{"compound": "HfTaNb", "space_group": "P3m1", "method": "GGA-PBEsol", "elastic stiffness c13 [GPa]": 109.4, "elastic stiffness c33 [GPa]": 248.2, "elastic stiffness c44 [GPa]": 53.52, "Drude ħω_p (rms average over x, y and z) [eV]": 5.067, "Drude ħω_p (ab-plane component) [eV]": 4.539, "c-axis Drude plasma frequency [eV]": 5.984}
{"compound": "Ba2ClO3Sc", "space_group": "P4/nmm", "method": "GGA-PBEsol", "elastic stiffness c13 [GPa]": 42.01, "elastic stiffness c33 [GPa]": 94.77, "elastic stiffness c44 [GPa]": 29.71, "ν (Hill average)": 0.274, "longitudinal acoustic velocity (polycrystalline average) [km s⁻¹]": 4.875, "transverse wave speed c_T in a polycrystalline solid [km s⁻¹]": 2.720}
{"compound": "TaPt intermetallic", "space_group": "P4/mmm", "method": "GGA-PBEsol", "elastic stiffness c13 [GPa]": 191.6, "elastic stiffness c33 [GPa]": 465.0, "elastic stiffness c44 [GPa]": 169.9, "Drude ħω_p (rms average over x, y and z) [eV]": 6.575, "Drude ħω_p (ab-plane component) [eV]": 6.733, "c-axis Drude plasma frequency [eV]": 6.247}
{"compound": "KScTe2 (potassium scandium telluride)", "space_group": "P6_3/mmc", "method": "BEEF-vdW", "elastic stiffness c13 [GPa]": 17.27, "elastic stiffness c33 [GPa]": 52.72, "elastic stiffness c44 [GPa]": 16.95, "ν (Hill average)": 0.254, "longitudinal acoustic velocity (polycrystalline average) [km s⁻¹]": 3.562, "transverse wave speed c_T in a polycrystalline solid [km s⁻¹]": 2.046}
{"compound": "ordered ZrAl0.5In0.5", "space_group": "I4/mmm", "method": "GGA-PBEsol", "elastic stiffness c13 [GPa]": 86.58, "elastic stiffness c33 [GPa]": 152.0, "elastic stiffness c44 [GPa]": 93.21, "Drude ħω_p (rms average over x, y and z) [eV]": 4.429, "Drude ħω_p (ab-plane component) [eV]": 4.893, "c-axis Drude plasma frequency [eV]": 3.312}
{"compound": "YOs", "space_group": "P63/mmc", "method": "GGA-PBEsol", "elastic stiffness c13 [GPa]": 77.12, "elastic stiffness c33 [GPa]": 360.1, "elastic stiffness c44 [GPa]": 35.22, "Drude ħω_p (rms average over x, y and z) [eV]": 5.463, "Drude ħω_p (ab-plane component) [eV]": 2.619, "c-axis Drude plasma frequency [eV]": 8.707}
{"compound": "CaTaN2 (calcium tantalum nitride)", "space_group": "R-3m", "method": "GGA-PBEsol", "elastic stiffness c13 [GPa]": 113.0, "elastic stiffness c33 [GPa]": 402.0, "elastic stiffness c44 [GPa]": 155.8, "ν (Hill average)": 0.205, "longitudinal acoustic velocity (polycrystalline average) [km s⁻¹]": 6.953, "transverse wave speed c_T in a polycrystalline solid [km s⁻¹]": 4.234}
{"compound": "ZrIr2Cu intermetallic", "space_group": "P4/mmm", "method": "HSE", "elastic stiffness c13 [GPa]": 187.4, "elastic stiffness c33 [GPa]": 339.9, "elastic stiffness c44 [GPa]": 122.6, "ν (Hill average)": 0.301, "longitudinal acoustic velocity (polycrystalline average) [km s⁻¹]": 5.022, "transverse wave speed c_T in a polycrystalline solid [km s⁻¹]": 2.681}